First-principles data

Compound	Space group	System	Theory	Remark	Result
dried amorphous SiO2, with strained, exposed Si and 1.4 free OH per nm²	-	surface O atom (bonded to 2 Si, and to Ta of the adsorbate; 0.3 Å below the adsorbate-free surface's top heavy atom) beside intact adsorbed Ta(NMe2)5, coverage 0.69 per nm²	r²SCAN+rVV10	one small patch, and a learned potential made the glass; the surface is metastable, as it has a lower form; at best metastable, as a reacted form is lower	shortest bond length O-Si 1.66 Å; longest bond length O-Si 1.97 Å; bond length O-Ta (to the adsorbate) 2.18 Å
bare amorphous Al₂O₃ surface	-	ligand transfer O* + NbCl5 → O-NbCl4* + Cl*, which hands Cl to a top Al atom (originally bonded to 3 O), 1.11 nm² cell	rev-vdW-DF2//r²SCAN+rVV10	not checked against measurements; a ligand has nearly transferred in the adsorbed state; one patch of a glass that a learned potential made	adsorption energy before reaction (negative if bound) -2.46 eV
beta-Ga₂O₃	C2/m, no. 12	calcium–nitrogen complex (Ca_Ga–N_O), in its lowest form at each charge	r²SCAN	the supercell may bias an open shell's anisotropy; not checked against measurements	lowest principal value of the elastic dipole (positive if it expands the crystal) (charge +3, Fermi level at the valence band top) 15.4 eV; middle principal value of the elastic dipole (positive if it expands the crystal) (charge +3, Fermi level at the valence band top) 21.6 eV; highest principal value of the elastic dipole (positive if it expands the crystal) (charge +3, Fermi level at the valence band top) 30.2 eV
amorphous In2O3	-	O atom (bonded to 4 In; 3.52 Å from the defect) at an O vacancy (charge 0; the missing O was bonded to 4 In; nearest metals In at 1.8 Å, In at 1.9 Å, In at 2.2 Å, In at 2.9 Å and In at 3.5 Å)	LAK on r²SCAN geometries	such values missed their lab check; a learned potential made the glass; it may ionize in a larger cell	quadrupole coupling C_Q of ¹⁷O 2.48 MHz